DFT results

## wurtzite-structure AlN with 33.3% of its cation sites occupied by In, (0001) thin film under +1% biaxial strain, one quasirandom Al32In16N48 supercell
r2SCAN+rVV10 results
average QTAIM atomic charge of Al: 2.49 e
average QTAIM atomic charge of In: 1.55 e
average QTAIM atomic charge of N: -2.18 e